DFT results

HSE06 hybrid DFT predicts that Ge self-diffusion in bulk diamond-cubic Ge (net charge 0 e) (remark: not checked against measurements) has a Ge monovacancy formation energy of 3.46 eV and a self-interstitial formation energy E<sub>f</sub>^SIA of Ge of 3.77 eV.